crystal & symmetry & method & result \\
\hline
DyPt2Si2 & I4/mmm & r2SCAN+rVV10 & free-carrier plasma frequency along the direction where it is highest 6.05 eV; plasma frequency spread Δω$_p$ (max − min) 1.24 eV \\
Chevrel-phase NdMo$_6$S$_8$ & - & r2SCAN+rVV10 & free-carrier plasma frequency along the direction where it is highest 2.02 eV; plasma frequency spread Δω$_p$ (max − min) 0.89 eV \\
AlB2-type hafnium diboride & - & r2SCAN+rVV10 & free-carrier plasma frequency along the direction where it is highest 4.73 eV \\
LaLuPt & No. 129 & r2SCAN+D4 & free-carrier plasma frequency along the direction where it is highest 5.12 eV; resistivity–mean free path product 12.6 10⁻¹⁶ Ω m²; ρλ figure of merit along the optimum axis 9.1 10⁻¹⁶ Ω m²; ρλ along the worst axis 15.6 10⁻¹⁶ Ω m² \\
LiZrGe & P4/nmm & r2SCAN+D4 & free-carrier plasma frequency along the direction where it is highest 4.24 eV; resistivity–mean free path product 16.1 10⁻¹⁶ Ω m²; ρλ figure of merit along the optimum axis 14.6 10⁻¹⁶ Ω m²; ρλ along the worst axis 20.4 10⁻¹⁶ Ω m² \\
GeTe2 & P-3m1 & r2SCAN+D4 & free-carrier plasma frequency along the direction where it is highest 8.90 eV; resistivity–mean free path product 9.0 10⁻¹⁶ Ω m²; ρλ figure of merit along the optimum axis 7.5 10⁻¹⁶ Ω m²; ρλ along the worst axis 9.9 10⁻¹⁶ Ω m² \\
Hf$_3$Se$_2$ & No. 139 & r2SCAN+rVV10 & free-carrier plasma frequency along the direction where it is highest 4.29 eV \\